{"formula": "tetragonal MgMnGe(100) surface", "sg": "P4/nmm, No. 129", "case": "9.6 Å thick", "xc": "LDA", "remark": "doubtful: it includes the strain energy of another functional's geometry", "surface energy per unit area [J/m2]": 1.58}
{"formula": "beta-indium monoselenide", "sg": "P6_3/mmc, No. 194", "case": "molybdenum at the selenium position (Mo_Se), 1 of 16 replaced", "xc": "HSE06", "remark": "doubtful: it includes the strain energy of another functional's geometry", "substitution energy E_sub [eV]": 5.68}
{"formula": "anti-B-sesquioxide-type magnesium nitride", "case": "neutral magnesium vacancy (V_Mg) (site 4 of 5), 45-atom supercell", "xc": "r2SCAN+D3(BJ)", "cell spin magnetic moment [μB]": 2, "largest single-site spin moment (m_max) [μB]": 0.357}
{"formula": "monoclinic K2MgGeS4", "sg": "C2, No. 5", "xc": "r2SCAN", "E_form [eV per atom]": -1.24}